DFT results

compound; symmetry; case; method; calculated energy gap [eV]; measured
BeAg2TiO4; I-42m; -; HSE06; 2.83; -
MgZnO2; C2/m; at 2.5 GPa; revTPSS; 2.31; Mg0.5Zn0.5O (alloy): band gap = 4.5 eV (film)